First-principles data

rev-vdW-DF2 gives MoSeTe (space group P-3m1) (+0.5% biaxial strain in the (0001) plane) a strain normal to the (0001) plane of -0.242 %.
PW91 predicts that ReZn (space group Pm-3m) (on the lattice of MnZn) has a density of states within about 0.2 eV of the Fermi level of 0.778 states/eV per atom and a mean Fermi velocity of 6.026 10⁵ m/s.
DFT (r2SCAN) predicts that ZrTa<sub>5</sub>C<sub>6</sub> (space group P-3m1) has a lattice constant a of 3.181 Å, a lattice constant c of 15.60 Å, a density of 12.98 g/cm³, a mean distance to the nearest neighbour of 2.238 Å, a shortest distance from C to its first shell of neighbours of 2.222 Å and a longest distance from C to its first shell of neighbours of 2.320 Å.
AM05 predicts that a nanosheet of ordered Ta<sub>0.5</sub>Nb<sub>0.5</sub>SSe (+1.6% biaxial strain in its plane) has a work function of 4.93 eV.
DFT (PBE) gives CoAuIn<sub>4</sub> (space group R-3m) (+2.4% biaxial strain in the (10-10) plane, other dimensions held) a density of states within about 0.2 eV of the Fermi level of 0.640 states/eV per atom, an energy relative to the unstrained cell of 11.57 meV/atom and a mean in-plane stress, positive in tension of 3.263 GPa.
DFT (PBE) predicts that CdHgSe2 (space group P3m1) (-1.5% uniaxial strain along [1-100]) has a mean transverse strain of 0.530 %.
DFT (PBE) gives Ba2ScBiO6 (space group P4/mmm) a density of 6.698 g/cm³, a mean distance to the nearest neighbour of 2.272 Å, a lattice constant a of 4.265 Å, a lattice constant c of 8.512 Å and a mean distance from the Ba site to its 12 nearest neighbours of 3.018 Å.
DFT (PBEsol) gives K2S3 (space group Cmc21) (-3% biaxial strain in the (001) plane) an energy relative to the unstrained cell of 6.161 meV/atom and a mean in-plane stress, positive in tension of -1.258 GPa.
DFT (PBEsol) gives RuCo<sub>3</sub>Si<sub>8</sub> (space group Cmmm) (at 2.5 GPa) a calculated band gap of 0.00 eV.
revTPSS gives GeBiAsTe<sub>4</sub> (space group I-4m2) (on the lattice of GeBiSbTe4) (remark: doubtful) a density of states within about 0.2 eV of the Fermi level of 0.324 states/eV per atom.
HSE06@PBE predicts that BaSrHf2O6 (space group P4/mmm) (+2.4% shear strain between [110] and [001]) has a calculated band gap of 5.32 eV.
DFT (PBEsol) gives Fe<sub>9</sub>PtPdNi (space group Amm2) (-1.5% biaxial strain in the (100) plane) a lattice constant a of 3.721 Å, a lattice constant b of 5.046 Å, a lattice constant c of 15.15 Å, a density of 10.08 g/cm³, a mean distance to the nearest neighbour of 2.462 Å and a shortest distance from Fe to its first shell of neighbours of 2.411 Å.
DFT (PBEsol) gives hcp scandium (space group P6<sub>3</sub>/mmc) a density of states within about 0.2 eV of the Fermi level of 1.921 states/eV per atom and a mean Fermi velocity of 2.437 10⁵ m/s.
As measured, unstrained ZnTe (F-43m) has a band gap of 2.28 eV (298 K). hybrid DFT (HSE06) gives ZnTe (zinc telluride) (space group F-43m) (+1% biaxial strain in the (111) plane) a calculated band gap of 1.70 eV.
DFT (PBE) gives Ba<sub>2</sub>LaNbO<sub>6</sub> (space group C2/m) (-3.6% biaxial strain in the (001) plane, other dimensions held) an electron effective mass of 0.77 m_e.
MACE-MPA-0 (machine-learned potential) gives ordered AgAl<sub>0.25</sub>Ga<sub>0.75</sub>O<sub>2</sub> (space group P-3m1) a formation energy of -1.55 eV/atom.